PBE+D3(BJ) gives Ga5In3Se5Te3 (space group P3m1) (ε_biax = -3% in the (0001) plane) an average volume per atom of 27.0 Å^3/atom.
SevenNet-0 (machine-learned potential) gives CdMg3O8Zn4 (space group Pm) (ε_biax = +1.2% in the (001) plane) an average volume per atom of 13.0 Å^3/atom.
PET-OMAD-S (machine-learned potential) predicts that Al2As5Ga3 (space group I-4m2) has an average volume per atom of 22.8 Å^3/atom.
LDA predicts that Al2AsBi (space group P-4m2) has an average volume per atom of 26.8 Å^3/atom.